Simulation summary

Pd$_{7}$Ni$_{2}$Sb [C2/m, No. 12] was studied in r²SCAN, where its formation energy equals -0.14 eV/atom.
TiY$_{3}$O$_{6}$ [C2/m, No. 12] was studied in r2SCAN+U, where its formation energy equals -3.74 eV/atom.
MnCuYO$_{4}$ [P2/m, No. 10] was studied in r2SCAN+U, where its formation energy equals -2.36 eV/atom.
Within r2SCAN+rVV10, RhPS [Pca21] is found to have a formation energy of -0.89 eV/atom.
Within r2SCAN+U, Co$_{3}$Cu$_{2}$O$_{4}$ [P2, No. 3] is found to have a formation energy of -0.91 eV/atom.
RuBa$_{3}$P$_{3}$ [P1, No. 1] was studied in r²SCAN, where its formation energy equals -1.08 eV/atom.
Within r2SCAN+rVV10, SnRuSi$_{2}$As$_{5}$ [Pbca, No. 61] is found to have a formation energy of -0.14 eV/atom.
Within r²SCAN, InScN$_{2}$ [P-3m1, No. 164] (spin-restricted) is found to have a formation energy of -1.04 eV/atom.
Within r²SCAN, Ge3WN6 [P-6m2] is found to have a formation energy of -0.22 eV/atom.
PdMnSb$_{6}$ [C2/m, No. 12] was studied in r2SCAN+rVV10, where its formation energy equals -0.16 eV/atom.
BiAlMnSc$_{2}$ [P4/nmm, No. 129] was studied in r2SCAN+rVV10, where its formation energy equals -0.48 eV/atom.
Within r²SCAN, Hf2B2Bi [P-6m2] is found to have a formation energy of -0.58 eV/atom.
Within r2SCAN+rVV10, VIr$_{2}$O$_{7}$ [C2/c, No. 15] is found to have a formation energy of -1.35 eV/atom.
InPd$_{2}$Si [P2$_{1}$/m, No. 11] was studied in r²SCAN, where its formation energy equals -0.53 eV/atom.
Within r²SCAN, W$_{2}$HfO$_{6}$ [P4$_{2}$/mnm, No. 136] is found to have a formation energy of -2.50 eV/atom.
MoW$_{2}$N$_{3}$ [P-62m, No. 189] was studied in r²SCAN, where its formation energy equals -0.26 eV/atom.
Within r²SCAN, Sn$_{5}$Co$_{2}$La$_{4}$ [C2/m, No. 12] is found to have a formation energy of -0.66 eV/atom.
Within r2SCAN+rVV10, Y2Rh3AuHg2 [Pm] is found to have a formation energy of -0.58 eV/atom.
Tc$_{2}$V$_{3}$O$_{10}$ [P4$_{2}$/mnm, No. 136] was studied in r2SCAN+U, where its formation energy equals -2.19 eV/atom.
Within r²SCAN, ZrB3 [P-6m2] is found to have a formation energy of -0.72 eV/atom.
CsCeBO$_{3}$F$_{2}$ [P-1, No. 2] was studied in r2SCAN+rVV10, where its formation energy equals -3.19 eV/atom.
Within r²SCAN, PbCo [P4/nmm, No. 129] is found to have a formation energy of 0.33 eV/atom.
Within r²SCAN, GaMg$_{2}$CuS$_{4}$ [I-4, No. 82] is found to have a formation energy of -1.16 eV/atom.
Within r2SCAN+rVV10, VNiTeS$_{3}$ [P3, No. 143] is found to have a formation energy of -0.63 eV/atom.